With PBE0, we obtain for Ag$_{3}$Ga$_{2}$InTe$_{6}$ [C2, monoclinic] (remark: doubtful: it includes the strain energy of another functional's geometry) an energy relative to the composition-weighted average of AgGaTe$_{2}$ and AgInTe$_{2}$ in their P$\bar{4}$m2 forms of -1.250 meV per atom.